When O on P's site in zinc-blende GaP (F-43m) is calculated with hybrid DFT (HSE06), the r_min(O–Ga), charge state q = +1 is 2.03 angstrom, the off-centre displacement of the O atom at charge +1 is 0.37 angstrom, the r_min(O–Ga), charge state q = 0 is 2.11 angstrom, the off-centre displacement of the O atom at charge 0 is 0.07 angstrom, the r_min(O–Ga), charge state q = -1 is 2.07 angstrom and the off-centre displacement of the O atom at charge -1 is 0.11 angstrom.

We ran hybrid DFT (HSE06) on substitutional O on the N site (O_N) in gallium nitride GaN and found that its r_min(O–Ga), charge state q = +1 is 2.03 angstrom and its off-centre displacement of the O atom at charge +1 is 0.01 angstrom.